First-principles data

Compound & System & Functional & Remark & Result \\
\hline
the product complex of the gas-phase ligand exchange Mo(CH2CHCH2)Cp(CO)2 + BH3 → MoHCp(CO)2 + BH2CH2CHCH2 & singlet & ωB97X-D3(BJ) & - & entropy at 298 K and 1 bar relative to the separated reactants -130.8 J/(mol K); Mo-B distance (additional bond between the two reactants) 2.31 Å; Mo-B Mayer bond order (additional bond between the two reactants) 0.42; Mo-H distance (additional bond between the two reactants) 1.80 Å; Mo-H Mayer bond order (additional bond between the two reactants) 0.40; total Hirshfeld charge on the first reactant's atoms 0.18 e \\
reactant complex of the gas-phase reaction Ru(tmm)(CO)2 + C6H5OH → RuH(OC6H5)(tmm)(CO)2 & singlet; second reactant: a molecular model of a phenolic hydroxyl; surface modeled: an oxidised carbon mask, or a resist; tmm: trimethylenemethane & ωB97X-D3(BJ) & - & entropy at 298 K and 1 bar relative to the separated reactants -181.7 J/(mol K); Ru-C distance (shorter additional bond between the two reactants) 2.45 Å; Ru-C Mayer bond order (shorter additional bond between the two reactants) 0.29; Ru-C distance (longer additional bond between the two reactants) 2.50 Å; Ru-C Mayer bond order (longer additional bond between the two reactants) 0.25; total Hirshfeld charge on the first reactant's atoms -0.09 e \\
reactant complex of the gas-phase reaction Si(CH3)2(N(CH3)2)2 + cyclo[NHSiH2NHSiH2] → Si(CH3)2(N(CH3)2)(cyclo[NSiH2NHSiH2]) + HN(CH3)2 & singlet; second reactant: a molecular model of a silazane ring of two Si; surface modeled: silicon nitride & ωB97X-D3(BJ) & a structure keeps a stray imaginary mode & entropy at 298 K and 1 bar relative to the separated reactants -185.1 J/(mol K) \\
product complex of the gas-phase protolysis Cu(Me-amd) + HCl → CuCl + HMe-amd & singlet; HMe-amd: N,N'-dimethylacetamidine, Me-amd: N,N'-dimethylacetamidinate & ωB97X-D3(BJ) & - & entropy at 298 K and 1 bar relative to the separated reactants -149.2 J/(mol K); total Hirshfeld charge on the first reactant's atoms 0.35 e \\
entrance-channel complex of the gas-phase MoCl4 + SiH(CH3)3 → MoHCl3 + SiCl(CH3)3 exchange reaction & triplet multiplicity & ωB97X-D3(BJ) & - & entropy at 298 K and 1 bar relative to the separated reactants -146.8 J/(mol K); Mo-Si distance (additional bond between the two reactants) 3.29 Å; Mo-Si Mayer bond order (additional bond between the two reactants) 0.16; total Hirshfeld charge on the first reactant's atoms -0.13 e; net spin population on the first reactant's atoms 1.98 \\
ligand-exchange intermediate for MoF6(g) + AlH3(g) → MoHF5(g) + AlH2F(g) & singlet spin state, old bonds retained alongside the new & ωB97X-D3(BJ) & - & entropy at 298 K and 1 bar relative to the separated reactants -131.8 J/(mol K); Mo-Al distance (additional bond between the two reactants) 3.03 Å; Mo-Al Mayer bond order (additional bond between the two reactants) 0.20; total Hirshfeld charge on the first reactant's atoms -0.11 e \\
reactant complex of the gas-phase addition Nb((CH3)3CN)(N(CH3)2)3 + HCl → Nb((CH3)3CNH)(N(CH3)2)3Cl & spin-zero state & ωB97X-D3(BJ) & - & entropy at 298 K and 1 bar relative to the separated reactants -123.2 J/(mol K); total Hirshfeld charge on the first reactant's atoms 0.11 e \\
reactant complex of the gas-phase oxidative addition Ir(acac) + HCl → IrH(acac)Cl & singlet; acac: acetylacetonate & ωB97X-D3(BJ) & - & entropy at 298 K and 1 bar relative to the separated reactants -132.6 J/(mol K); total Hirshfeld charge on the first reactant's atoms -0.20 e \\
intermediate of the gas-phase reaction Ru(C2H5)Cp(CO)2 + Si(NH2)4 → Ru(NH2)Cp(CO)2 + Si(NH2)3(CH2CH3) & singlet, with both the old and the new bonds, off the path; second reactant: a molecular model of an amino group; surface modeled: silicon nitride & ωB97X-D3(BJ) & - & entropy at 298 K and 1 bar relative to the separated reactants -202.4 J/(mol K); Ru-Si distance (additional bond between the two reactants) 2.75 Å; Ru-Si Mayer bond order (additional bond between the two reactants) 0.12; Ru-N distance (additional bond between the two reactants) 2.15 Å; Ru-N Mayer bond order (additional bond between the two reactants) 0.46; total Hirshfeld charge on the first reactant's atoms 0.00 e \\
the reactant complex of the gas-phase protolysis Zn(C2H5)2 + HN(CH3)2 → Zn(N(CH3)2)(C2H5) + C2H6 & singlet & ωB97X-D3(BJ) & - & entropy at 298 K and 1 bar relative to the separated reactants -163.6 J/(mol K); total Hirshfeld charge on the first reactant's atoms -0.18 e \\
the product complex of the gas-phase ligand exchange TaF5 + Al(C2H5)3 → Ta(C2H5)F4 + Al(C2H5)2F & singlet & ωB97X-D3(BJ) & - & entropy at 298 K and 1 bar relative to the separated reactants -182.6 J/(mol K); F-Al distance (additional bond between the two reactants) 1.83 Å; F-Al Mayer bond order (additional bond between the two reactants) 0.54; total Hirshfeld charge on the first reactant's atoms -0.08 e \\
reactant complex of the gas-phase reaction Si(CH3)2(N(CH3)2)2 + cyclo[OSiH2OSiH2] → Si(CH3)2(N(CH3)2)(OSiH2OSiH2N(CH3)2) & singlet; second reactant: a molecular model of a siloxane ring of two Si; surface modeled: silica & ωB97X-D3(BJ) & - & entropy at 298 K and 1 bar relative to the separated reactants -199.1 J/(mol K); total Hirshfeld charge on the first reactant's atoms 0.30 e \\